[DFT (r2SCAN)] (21-34)-oriented In3GaO6 surface in R-3, terminated by InO over InO2, from the bulk band edges: ionization potential = 6.51 eV
[hybrid DFT (HSE06)] (01-11)-oriented Mg3Ta6O11 surface in P-3m1, terminated by Mg over Ta, from the bulk band edges: ionization potential = 2.64 eV
[hybrid DFT (HSE06)] (0 1 0)-oriented Ba2SnTe2Se2 surface in P21/m, terminated by Se over Ba2SnTe2, from the bulk band edges: ionization potential = 5.55 eV
[DFT (r2SCAN)] (1 0 1)-oriented Ag2PdF4 surface in I4/mmm, terminated by AgF2 over Pd, from the bulk band edges: ionization potential = 6.45 eV
[hybrid DFT (HSE06)] Bi14MoO24 in P1, (112) surface, ending in BiO over Bi2O2 and Bi2O4, from the bulk band edges: ionization potential = 5.88 eV
[DFT (r2SCAN)] (1 1 0)-oriented wolframite-type magnesium tungsten oxide surface in P2/c, terminated by 2 O over MgW, from the bulk band edges: ionization potential = 7.68 eV
[r2SCAN+rVV10] InSiSe3 in P-31m, (0001) surface, ending in 3 Se over Si, from the bulk band edges: ionization potential = 6.08 eV
[hybrid DFT (HSE06)] (1 1 -1)-oriented silver lanthanum tungstate surface in C2/m, terminated by 2 O over WO, from the bulk band edges: ionization potential = 7.23 eV
[DFT (r2SCAN)] CsCu5Se3 in Pmma, (001) surface, ending in Cs over 2 Se, from the bulk band edges: ionization potential = 2.12 eV
[hybrid DFT (HSE06)] (10-10)-oriented MgZn4O5 surface in P3m1, terminated by Zn5O5 over Mg2Zn3O5, from the bulk band edges: ionization potential = 6.97 eV
[DFT (r2SCAN)] (1 1 0)-oriented Ba8In8O19 surface in Cm, terminated by Ba over O and InO, from the bulk band edges: ionization potential = 3.62 eV
[DFT (r2SCAN)] Sc3SbO7 in C2221, (110) surface, ending in half a plane of O over 2 O, O, Sc2Sb2, O, 2 O, 2 O and O, from the bulk band edges: ionization potential = 7.09 eV
[hybrid DFT (HSE06)] CsFe2Se3 in Cmcm, (130) surface, ending in Se over Se, from the bulk band edges: ionization potential = 5.83 eV
[DFT (r2SCAN)] (1 0 0)-oriented stannous tungstate surface in P213, terminated by O over O, from the bulk band edges: ionization potential = 7.44 eV
[r2SCAN+rVV10] (2 0 -1)-oriented Ba2SrCaSe4 surface in P2/m, terminated by a half-occupied layer of Ba over Se, from the bulk band edges: ionization potential = 3.86 eV
[r2SCAN+U] (1 0 3)-oriented BaLuCuFeO5 surface in P4mm, terminated by a half-occupied layer of O over Ba, O and Fe, from the bulk band edges: ionization potential = 4.81 eV